Calculated properties

Within PET-MAD-S 1.6 (machine-learned potential), Ti2CuAl2 [I4mm] (+2% biaxial strain in the (001) plane) is found to have an energy relative to the unstrained cell of 5.582 meV/atom and a mean in-plane stress, positive in tension of 2.916 GPa.

Within vdW-DF2, orthorhombic C14H9I [Pnma] (at 1.5 gigapascals) (remark: doubtful) is found to have an electron effective mass of 1.78 electron masses.

Hg2Mg4S2Te3Se [Cm] was studied in DFT-r2SCAN, where its volume equals 29.3 Å³ per atom.

Within optPBE-vdW, orthorhombic Sn2Ge3Se2Te3 [Imm2] (remark: doubtful: the gap is so narrow that the bands may be crossed or inverted) is found to have a calculated band gap of 0.03 eV.